Computed values

Formula, Symmetry, System, Theory, Formation enthalpy [eV]
Ag1 Al1 Cd2 Te4, "I-42m, No. 121", "neutral V(Ag), Ag-rich", r²SCAN+rVV10, 0.77
Ni2 Si3, "P6_3/mmc, No. 194", "neutral V(Ni), Ni-rich", r²SCAN, 2.22
ordered Mg0.75Cd0.25Se, "P-43m, No. 215", "neutral V(Cd), Cd-rich", r²SCAN+rVV10, 4.39
rhombohedral ZnIn2S4, "R3m, No. 160", "neutral V(S), S-rich", r²SCAN+rVV10, 1.74
Mg1 O6 Ru2, "P4_2/mnm, No. 136", "neutral V(O), O-rich", r²SCAN, 2.96
Ba3 Ge1 O5, "I4/mcm, No. 140", "neutral V(Ge), Ge-rich", r²SCAN, 9.27
Cu2 Ge1 Te4 Tl2, "Fmm2, No. 42", "neutral V(Cu), Cu-rich", r²SCAN, -0.01
Ho2TeS2, Immm, "neutral S vacancy, S-rich", r²SCAN, 5.01
ZnAl2O4 spinel, Fd-3m, "neutral O vacancy, O-rich", r²SCAN+U, 6.43
Mn3Ir5, Cmmm, "neutral Ir vacancy, Ir-rich", r²SCAN, 1.80
Ba2 Cu1 O4 Sc1, "P4/mmm, No. 123", "neutral V(O), O-rich", HSE, 4.58
LaPdSb2, P4/nmm, "neutral Sb vacancy, Sb-rich", r²SCAN, 1.23
Ca2BiO2(AsO4), Cmc21, "neutral O vacancy, O-rich", r²SCANh, 3.05
Cu5 Pd5 Sm2, "Pmmm, No. 47", "neutral V(Cu), Cu-rich", r²SCAN, 1.36
Al1 Ge1 Te1, "R-3m, No. 166", "neutral V(Al), Al-rich", r²SCAN+rVV10, 1.85
CsPrHgSe3, Cmcm, "neutral Se vacancy, Se-rich", r²SCAN+rVV10, 1.90
Li1 Sb1 Se2, "C2/c, No. 15", "neutral V(Se), Se-rich", r²SCAN+rVV10, 1.47
Al2 B2 Ba1 O7, "R32, No. 155", "neutral V(O), O-rich", r²SCAN, 5.86
AgCuS, Pnma, "neutral Cu vacancy, Cu-rich", r²SCAN, 0.05
Co1 Li1 O4 P1, "Cc, No. 9", "neutral V(O), O-rich", r²SCAN+U, 4.64
Pd1 Sr2 Zn1, "Amm2, No. 38", "neutral V(Sr), Sr-rich", r²SCAN+rVV10, 1.70
Ag2 Ge1 Hg1 S2 Te2, "C2, No. 5", "neutral V(Ag), Ag-rich", r²SCAN, 0.47
In6 Pd1 Sr2, "P-3m1, No. 164", "neutral V(Sr), Sr-rich", r²SCAN, 2.33
Mo5Ge3, I4/mcm, "neutral Mo vacancy, Mo-rich", r²SCAN, 0.60
K2Cd(SeO4)2·2H2O, "P-1, No. 2", "neutral V(K), K-rich", r²SCAN, 6.18
ZnMnSi2O6, P21/c, "neutral Mn vacancy, Mn-rich", r²SCAN+U, 4.81
Se1 Zn1, -, "neutral V(Se), Se-rich", HSE, 3.96
Ga1 Pt1 Sn1, "F-43m, No. 216", "neutral V(Sn), Sn-rich", r²SCAN, 1.82
Mo2GaC MAX phase, "P6_3/mmc, No. 194", "neutral V(Ga), Ga-rich", r²SCAN, 1.61
BiRhTe, P213, "neutral Bi vacancy, Bi-rich", r²SCAN+rVV10, 3.17
calcite-type GaBO3, R-3c, "neutral O vacancy, O-rich", r²SCAN, 6.39
Na6Sn2Se7, C2/c, "neutral Se vacancy, Se-rich", r²SCAN+rVV10, 1.00